{"formula": "ordered In0.5Al0.5Cl3", "sg": "C2", "xc": "PBEsol+D3(BJ)", "volume [Å³/atom]": 23}
{"formula": "YInPb2O7", "sg": "Imma", "case": "on the lattice of YInRu2O7", "xc": "evGW0@r2SCAN", "theoretical smallest direct gap [eV]": 2.303}
{"formula": "Au2V", "sg": "Cmcm", "case": "-4.5% uniaxial strain along [100]", "xc": "BEEF-vdW", "magnetic moment per atom [μ_B/atom]": 0.0}
{"formula": "Cd6MgS7", "sg": "R3m", "xc": "PBEsol", "directionally averaged hole effective mass (harmonic mean) [m0]": 0.391}
{"formula": "NbS6Sn2", "sg": "R-3", "xc": "RPA@r2SCAN", "formation energy from the elements [eV per atom]": -0.7}
{"formula": "ordered Ba0.5Sr0.5ZrO3", "sg": "Imm2", "case": "+1% uniaxial strain along [100]", "xc": "rigid-ion Morse (force field)", "volume [Å³/atom]": 15}
{"formula": "Hg3SSe2", "sg": "P3m1", "xc": "AM05", "remark": "doubtful: it includes the strain energy of another functional's geometry", "formation energy from the elements [eV per atom]": -0.2}
{"formula": "MgRu2Ta", "sg": "Fm-3m", "xc": "r2SCAN", "volume [Å³/atom]": 15}